Simulation summary

tetragonal LaC2 (space group I4/mmm) was studied in derived from our DFT code (r2SCAN) and from the RPA on formation and cohesion (on r2SCAN's orbitals), where its excess of the RPA's formation energy over the functional's equals 0.042 eV per atom.
Ti3InC2 (space group P63/mmc) was studied in derived from our DFT code (r2SCAN) and from the RPA on formation and cohesion (on r2SCAN's orbitals), where its excess of the RPA's formation energy over the functional's equals 0.067 eV per atom.
Within derived from VASP (r2SCAN) and from the RPA on formation and cohesion (on r2SCAN's orbitals), Ag4TeS5 (space group I4/m) is found to have an excess of the RPA's formation energy over the functional's of 0.092 eV per atom.
zinc-blende RuN was studied in derived from VASP (r2SCAN) and from the RPA on formation and cohesion (on r2SCAN's orbitals), where its excess of the RPA's formation energy over the functional's equals 0.26 eV per atom.
Within derived from VASP (r2SCAN) and from the RPA on formation and cohesion (on r2SCAN's orbitals), CaRu2GeN (space group Cmcm) is found to have an excess of the RPA's formation energy over the functional's of 0.15 eV per atom.
Within derived from ABINIT (r2SCAN) and from the RPA on formation and cohesion (on r2SCAN's orbitals), V5Pt (space group C2/m) is found to have an excess of the RPA's formation energy over the functional's of 0.012 eV per atom.
Mg2Pt3Sn2 (space group R3m) was studied in derived from VASP (r2SCAN) and from the RPA on formation and cohesion (on r2SCAN's orbitals), where its excess of the RPA's formation energy over the functional's equals -0.01 eV per atom.
SrPt4Ge2 (space group P4_2/mnm) was studied in derived from our DFT code (r2SCAN) and from the RPA on formation and cohesion (on r2SCAN's orbitals), where its excess of the RPA's formation energy over the functional's equals 0.034 eV per atom.
Ti2N (space group P4/nmm) was studied in derived from our DFT code (r2SCAN) and from the RPA on formation and cohesion (on r2SCAN's orbitals), where its excess of the RPA's formation energy over the functional's equals 0.111 eV per atom.
Within derived from our DFT code (r2SCAN) and from the RPA on formation and cohesion (on r2SCAN's orbitals), cubic BaNbO3 is found to have an excess of the RPA's formation energy over the functional's of 0.056 eV per atom.
Within derived from VASP (r2SCAN) and from the RPA on formation and cohesion (on r2SCAN's orbitals), TiP2 (space group Pnma) is found to have an excess of the RPA's formation energy over the functional's of 0.05 eV per atom.
Within derived from our DFT code (r2SCAN) and from the RPA on formation and cohesion (on r2SCAN's orbitals), zinc-blende GeSi (space group F-43m) is found to have an excess of the RPA's formation energy over the functional's of -0.013 eV per atom.